{"compound": "amorphous Al₂O₃ surface with an OH density of 7.2 nm⁻²", "system": "reaction Mo(MeCp)(CO)2(NO) → Mo(MeCp)(CO)(NO)* + CO (Mo(MeCp)(CO)2(NO) = dicarbonyl(methylcyclopentadienyl)(nitrosyl)molybdenum) at a full inhibitor layer of bis(dimethylamino)dimethylsilane (bound by SiMe2(NMe2)2 + H* → SiC4H12N* + C2H7N; 1.8 per nm²), cell footprint 1.11 nm², gas pressure set to 10 Pa", "method": "transition-state theory on r2SCAN+rVV10", "remark": "not checked against measurements; an unconfirmed saddle; one patch of a glass that a learned potential made; the slab has a lower form; with estimated vibrations", "log10 of the prefactor of the reaction from the adsorbed state in s⁻¹ at 250 °C": 11.3, "log10 k_fwd (k_fwd in s⁻¹, adsorbed reactant) at 250 °C": -7.7}
{"compound": "methyl-functionalized amorphous SiO₂ (model of SiOCH) with 2.8 Si-CH₃/nm² and 1.4 OH/nm²", "system": "reaction O-[C3H9Si]* + Ru(acac)2(CO)2 → O-Ru(acac)(CO)2* + [C3H9Si]acac (Ru(acac)2(CO)2 = bis(acetylacetonato)dicarbonylruthenium) at a full inhibitor layer of (dimethylamino)trimethylsilane (bound by SiMe3(NMe2) + H* → SiC3H9* + C2H7N; 0.7 per nm²), cell footprint 1.45 nm², gas pressure set to 10 Pa", "method": "transition-state theory on r2SCAN+rVV10", "remark": "not checked against measurements; one patch of a glass that a learned potential made; the slab may have a lower form; with estimated vibrations", "log10 of the prefactor of the reaction from the adsorbed state in s⁻¹ at 250 °C": 11.7, "log10 k_fwd (k_fwd in s⁻¹, adsorbed reactant) at 250 °C": -20.3}
{"compound": "a-Si₃N₄ surface bearing 4.3 NH₂ groups and 4.3 NH groups per nm²", "system": "reaction N-H* + butanal → N-(butanal·H)*, cell footprint 1.16 nm², gas pressure set to 10 Pa", "method": "transition-state theory on r2SCAN+rVV10", "remark": "this method missed its lab check on sticking probabilities; its edge-sharing tetrahedra may be unusually reactive; one patch of a glass that a learned potential made; the slab has a lower form; with estimated vibrations", "log10 of the prefactor of the reaction from the adsorbed state in s⁻¹ at 250 °C": 11.2, "log10 k_fwd (k_fwd in s⁻¹, adsorbed reactant) at 250 °C": 4.3}
{"compound": "bare W(110)", "system": "reaction [C5H7O2]* + Mo(NtBu)2(NMe2)2 → NMe2* + [C5H7O2]Mo(NtBu)2(NMe2)* (Mo(NtBu)2(NMe2)2 = bis(tert-butylimido)bis(dimethylamido)molybdenum) at a full inhibitor layer of acetylacetone (enol) (bound by Hacac → C5H7O2* + ½ H2; 2.7 per nm²), less one molecule per cell,, 1.48 nm² cell, gas at 10 Pa", "method": "transition-state theory on r2SCAN+rVV10", "remark": "not checked against measurements; from a constrained structure, not a true saddle; with estimated vibrations", "log10 of the prefactor of the reaction from the adsorbed state in s⁻¹ at 250 °C": 13.1, "log10 k_fwd (k_fwd in s⁻¹, adsorbed reactant) at 250 °C": -9.4}
{"compound": "hydroxylated monoclinic ZrO2(-111), with 4.5 bridging OH per nm²", "system": "reaction O-H* + Ru(PhEt)(Et-chd) → O-Ru(PhEt)(Et-chd·H)* (Ru(PhEt)(Et-chd) = (1-ethyl-1,4-cyclohexadiene)(ethylbenzene)ruthenium), 1.33 nm² cell, gas at 10 Pa", "method": "transition-state theory on r2SCAN+rVV10", "remark": "this method missed its lab check on sticking probabilities; a lower path may exist; with estimated vibrations", "log10 of the prefactor of the reaction from the adsorbed state in s⁻¹ at 250 °C": 12.2, "log10 k_fwd (k_fwd in s⁻¹, adsorbed reactant) at 250 °C": -0.7}
{"compound": "amorphous Ta2O5 with 4.7 OH per nm²", "system": "reaction O-H* + MoCl5 → O-MoCl4* + HCl at a full inhibitor layer of (dimethylamino)trimethylsilane (bound by SiMe3(NMe2) + H* → SiC3H9* + C2H7N; 3.9 per nm²), 1.27 nm² cell, gas at 10 Pa", "method": "transition-state theory on r2SCAN+rVV10", "remark": "not checked against measurements; a surface atom is drawn up, over an unknown barrier; from a constrained structure, not a true saddle; one patch of a glass that a learned potential made; the slab has a lower form; with estimated vibrations", "log10 of the prefactor of the reaction from the adsorbed state in s⁻¹ at 400 °C": 12.4, "log10 k_fwd (k_fwd in s⁻¹, adsorbed reactant) at 400 °C": -18.5}
{"compound": "bare (100) face of TiN", "system": "reaction MoOF4 → MoOF3* + F* at a full inhibitor layer of acetic acid (bound by AcOH → C2H3O2* + ½ H2; 5.6 per nm²), cell footprint 1.78 nm², gas pressure set to 10 Pa", "method": "transition-state theory on r2SCAN+rVV10", "remark": "not checked against measurements; each molecule is taken to wait as the bound ion; from a constrained structure, not a true saddle; its electronic state is in doubt; the adsorbed precursor is ionized, so this holds only at about one per cell; the inhibitors move aside, over an unknown barrier; with estimated vibrations", "log10 of the prefactor of the reaction from the adsorbed state in s⁻¹ at 400 °C": 10.8, "log10 k_fwd (k_fwd in s⁻¹, adsorbed reactant) at 400 °C": 4.2}
{"compound": "amorphous WO₃ with 4.1 OH/nm² (model of the native oxide on W)", "system": "reaction O-H* + Mo(C6H6)2 → O-Mo(C6H6)(C6H6·H)*, cell footprint 1.46 nm², gas pressure set to 10 Pa", "method": "transition-state theory on r2SCAN+rVV10", "remark": "this method missed its lab check on sticking probabilities; a lower path may exist; a spin crossing wasn't calculated; an electron probably moves on adsorption; may be too low, as electrons probably enter the slab's coarsely sampled conduction band; one patch of a glass that a learned potential made; the adsorbed molecule is an ion; the path was followed in a higher electronic state; with estimated vibrations", "log10 of the prefactor of the reaction from the adsorbed state in s⁻¹ at 250 °C": 12.3, "log10 k_fwd (k_fwd in s⁻¹, adsorbed reactant) at 250 °C": 0.3}